Simulation summary

Q: What does HSE06 give for a neutral P-on-Zn antisite in Fr4ZnP2 (R-3m) (28-atom cell, from the pure elements) (remark: doubtful: it includes the strain energy of another functional's geometry)?
A: The formation energy is 1.65 eV.

Task: estimate the r2SCAN result for a neutral Ga-site vacancy (next to 8 Ga, 2 Hf and 2 Sc) in tetragonal ScHfGa6 (P4/mmm, no. 123) (32-atom cell, μi = μi(pure element)).
Answer: formation energy 0.41 eV

Task: estimate the HSE06+D3(BJ) result for a neutral Te-site vacancy (site 1 of 2) in monoclinic Hf5S6Se2Te2 (Cm, no. 8) (30-atom cell, μi = μi(pure element)) (remark: doubtful: it includes the strain energy of another functional's geometry).
Answer: formation energy 3.62 eV

Q: What does PBEsol give for a neutral Ir-site vacancy in hexagonal IrB (P63/mmc, no. 194) (Ir-rich limit, 32-atom supercell)?
A: The formation energy is 2.18 eV.